1. NiAl (Pm-3m), interstitial Cl, most stable site, Cl next to 2 Ni and 2 Al: r2SCAN meta-GGA nearest Cl–Ni separation 2.07 Å, nearest Cl–Al separation 2.12 Å, distance from Cl to the nearest ideal Al lattice site 1.58 Å